Calculated properties

Compound, Space group, Method, Slope of ω(P) for the highest-energy phonon [cm-1/GPa], −d ln ω_max/d ln V, Minimum mode Grüneisen parameter for frequencies at or above 50 cm-1, Bulk modulus [GPa]
ordered Hf₀.₈₇₅Zr₀.₁₂₅O₂, I4̄m2, r2SCAN, 2.3, 0.61, -4.16, 192